With N12, we obtain for BaCd2S3 (Immm, no. 71) (lattice parameters set to BaSr2S3 values) a minimum optical phonon frequency ω_min at the Γ point (imaginary modes negative) of -155.4 cm⁻¹.